First-principles data

Q: What does LAK on r2SCAN geometries give for an O atom (bonded to 1 In, 1 Ga and 2 Zn; 3.28 Å from the defect) at an O vacancy (charge 0; the missing O was bonded to 3 In; nearest metals In at 1.8 Å, In at 2.3 Å, In at 2.3 Å, Ga at 3.6 Å and Zn at 3.6 Å) in low-density non-crystalline InGaZnO₄ (mass density 5.53 g/cm³) (remark: such values missed their lab check; a learned potential made the glass; the sign means little, as η is near 1)?
A: The quadrupole coupling C_Q of ¹⁷O is 1.89 MHz.

Q: What does r2SCAN with semicore states give for an O atom (bonded to 2 In and 1 Ga at 1.84 to 2.18 Å) in amorphous indium gallium zinc oxide with an atomic ratio of In:Ga:Zn = 2:1:1 (defect-free, melt-quenched sample 6) (remark: such values missed their lab check; a learned potential made the glass)?
A: The quadrupole coupling C_Q of ¹⁷O is 5.45 MHz.

Q: What does LAK on r2SCAN geometries give for an O atom (bonded to 1 In, 1 Ga and 1 Zn; 3.26 Å from the defect) at interstitial H (charge -1; as a hydroxyl; nearest metals Zn at 2.3 Å, In at 2.6 Å, Ga at 2.7 Å, In at 2.8 Å and Ga at 2.8 Å) in amorphous indium gallium zinc oxide with an atomic ratio of In:Ga:Zn = 1:1:4 (remark: such values missed their lab check; a learned potential made the glass; it may ionize in a larger cell; metals trap two of the electrons, and in HSE06 such forms are almost never as stable as charge +1)?
A: The quadrupole coupling C_Q of ¹⁷O is 4.04 MHz.

Task: estimate the r2SCAN with semicore states result for an O atom (bonded to 4 In at 2.13 to 2.20 Å) in In₂O₃ in the amorphous phase (defect-free, melt-quenched sample 2) (remark: such values missed their lab check; a learned potential made the glass).
Answer: quadrupole coupling C_Q of ¹⁷O -1.90 MHz